Computed values

Formula, Space group, System, Method, Peak relaxation-time-normalized power factor at room temperature [×10¹⁰ W/(m K² s)], Peak relaxation-time-normalized power factor at 600 K [×10¹⁰ W/(m K² s)], Peak relaxation-time-normalized power factor at 900 K [×10¹⁰ W/(m K² s)]
PZO, "Cm, monoclinic", n-type carriers, r2SCAN + spin-orbit coupling, 2.7, 9.1, 20